First-principles data

Crystal, Space group, Case, experiment, Method, Remark, Work function Φ [eV]
W₃Mo₂(010) surface, #69, thickness t = 8.9 Å, -, optB88-vdW, -, 5.03
δ1-MoN(112̄0) surface, -, thickness t = 5.7 Å, MoN (phase not stated): work function 5.33 eV (capacitor top electrode material), PBEsol, -, 4.26
ZrTiCoSi₂(100) surface, #119, thickness t = 5.7 Å, -, r²SCAN, doubtful, 4.06
Te(111) surface, #221, thickness t = 14.5 Å, Te (amorphous): work function 4.95 eV, PBEsol, -, 4.73
CoCu(112̄0) surface, #166, thickness t = 6.2 Å, -, PBE, -, 4.48
AlGa₂N₃(101̄0) surface, #164, thickness t = 10.3 Å, -, r²SCAN, -, 5.48
PtGe₂, -, "film, in (010) orientation,, thickness ≈ 12 Å, Ti substituted for the outermost Ge", -, PBEsol, -, 3.39
gamma-MoC(112̄0) surface, -, thickness t = 8.7 Å, MoC (phase not stated): work function 3.8 eV, PBE, -, 4.25